compound	symmetry	case	theory	remark	result
ZB indium phosphide	-	P monovacancy next to a S-on-P substitution (VP–SP), charge +1, spin 1/2, about C1 symmetry, nucleus: S with 3 In at 2.58 to 2.61 Å, part of the defect, 6.27 Å from the atom with the most spin	r2SCAN on HSE06 geometries	this charge is never the stable one	quadrupole coupling eQVzz/h of ³³S 7.60 MHz; net spin on the atom (in its Voronoi cell) 0.020 electrons
rutile tin dioxide	P42/mnm	Sn monovacancy next to a Ta-on-Sn substitution (VSn–TaSn), charge -2, spin 1/2, about C1 symmetry, nucleus: Ta with 6 O at 1.82 to 2.15 Å, part of the defect, 5.03 Å from the atom with the most spin	DD-PBE0 on HSE06 geometries	transition-metal guests' couplings missed their lab check; the PAW potential made test molecules' isotropic parts too large; the isotropic part lacks core polarization	isotropic ¹⁸¹Ta hyperfine coupling a -0.16 MHz
amorphous SiO2 with 4.1 OH per nm²	-	band of the symmetric Si-O stretch of O bonded to two Si (mixed with the rock of CH3 bonded to Si; motion of the slab's own bonds; 2 modes per cell) at the reacting site after the step O-H* + O-SiMe2(NMe2)* → (O)2SiMe2* + HNMe2 (earlier: SiMe2(NMe2)2 binds at O-H and loses NMe2 as HNMe2), 1.5 nm² cell	DFT-PBEsol	one small patch, and a learned potential made the glass; the product may have lower forms	mean length of the stretching bonds 1.666 Å
clean TiN(100) surface	-	C atom (bonded to H and C, and to Ti of the surface; one of 2 alike) of intact adsorbed C2H2, adsorbed at a surface density of 0.86 × 10¹⁴ per cm²	RPBE ΔSCF on r2SCAN+rVV10 geometries	not checked against measurements	core-level C 1s binding-energy shift (relative to C bonded to H and C in gaseous C2H2, after adding the adsorbate-free surface's work function) -6.32 eV
wurtzite aluminum nitride	P63mc	Ag-on-Al substitution (AgAl), charge +1, spin 3/2, about C3v symmetry, nucleus: Ag with 4 N at 2.12 to 2.13 Å, part of the defect and with the most spin	hybrid DFT (HSE06)	-	net spin on the atom (in its Voronoi cell) 0.560 electrons; net s spin on the atom (in its PAW sphere) -0.022 electrons; net p spin on the atom (in its PAW sphere) 0.051 electrons; net d spin on the atom (in its PAW sphere) 0.461 electrons; net f spin on the atom (in its PAW sphere) 0.003 electrons
3C-silicon carbide	-	native Si interstitial (Si_i), 3C polytype, defect charge 0, C_2v-symmetric configuration	HSE06 at r2SCAN's lattice	-	bond length Si-C (the shortest at the defect) 1.771 Å
the reaction Ru(acac)2(CO)2* → Ru(acac)2(CO)* + CO* on Ru(0001) precovered with 5.0 CH3 per nm²	-	1.59 nm² cell, acac: acetylacetonate	harmonic transition-state theory on RPBE//rev-vdW-DF2	may be too fast, as any rise to the separated fragments isn't counted; the reactant is unbound in this method, so this means little	log10 of the forward rate constant in s⁻¹ (200 °C) 10.0; log10 of the forward rate constant in s⁻¹ (300 °C) 10.5; log10 of the forward rate constant in s⁻¹ (400 °C) 10.8
amorphous gallium zinc oxide with an atomic Ga:Zn ratio of 1:1	-	O atom (bonded to 4 Zn at 1.93 to 2.15 Å), quenched structure 6, no defects	HSE06 on r2SCAN geometries	such values missed their lab check; a learned potential made the glass	quadrupole coupling C_Q of ¹⁷O -3.46 MHz
HfZrO4	P-1	interstitial Mn, an ordered alloy	DFT (r2SCAN)	-	distance from the Mn atom to its nearest neighbour, O (charge +4) 1.83 Å; distance from the Mn atom to its nearest neighbour, O (charge +3) 1.85 Å; distance from the Mn atom to its nearest neighbour, O (charge 0) 1.93 Å; distance from the Mn atom to its nearest neighbour, O (charge -1) 1.92 Å; distance from the Mn atom to its nearest neighbour, O (charge -2) 1.94 Å
monoclinic (P21/c) Hf0.25Zr0.75O2 with Mg on 3.12% of the cation sites and compensating vacancies on 1.56% of the O sites	-	stress-free, one quasi-random Zr24Hf7MgO63 cell	HSE06 on r2SCAN+rVV10 geometries	not checked against measurements	theoretical band gap (counting any defect levels) 5.29 eV
GaAs (110) (bare starting surface, added chlorine coverage 3.0 nm⁻²)	-	recoil ejection of As from the surface, kick along the outward normal to the As atom, which has 2 As-Ga and 1 As-As bonds to the surface and lies 0.50 Å below the highest atom, 1.35 nm² cell at 0 K	r2SCAN molecular dynamics	not checked against measurements	outward kinetic energy left to the As once it has escaped (estimated after a recoil of 6.337 eV) 0.46 eV; outward kinetic energy left to the As once it has escaped (estimated after a recoil of 6.686 eV) 0.94 eV; outward kinetic energy left to the As once it has escaped (estimated after a recoil of 7.443 eV) 1.84 eV
interstitial H in the Cu(111) subsurface	-	H areal density 2.0 nm⁻², energetically preferred site between 2.15 and 4.3 Å deep	rev-vdW-DF2	-	absorption energy (H taken from gaseous ½ H2, negative if exothermic) 0.50 eV